Calculated properties

[r²SCAN+rVV10] NH/fluorinated α-Al₂O₃(0001) (15.3 bridging F nm⁻²), molecularly adsorbed at 0.73 per nm² (remark: at best metastable, as a reacted form is lower in r2SCAN+rVV10): nearest nonbonded approach of adsorbate N to surface F = 2.93 Å, largest adsorption-induced change in N-H bond length = 0.000 Å